| Formula | Space group | Functional | Average DOS within approximately ±0.4 eV of the Fermi level [states/eV per atom] |
|---|---|---|---|
| orthorhombic Co₂Y₅Si | Fmmm, #69 | DFT-r2SCAN | 0.912 |